Mg5ZnO6 [P31m]; MACE-MPA-0+D3(BJ) (machine-learned potential); E_f -2.64 eV/atom
Al₄N₃F₃ [C2, No. 5]; GGA-PBE; E_f -1.89 eV/atom